| Crystal | Case | Method | Summed spin population Σρ(Al) [electrons] | Summed spin population Σρ(N) [electrons] | Summed spin population Σρ(Pd) [electrons] |
|---|---|---|---|---|---|
| 2H-aluminum nitride | palladium substituting for aluminum, spin-1/2 center with charge +2, near-Cs symmetry | HSE06 | 0.03 | 0.64 | 0.33 |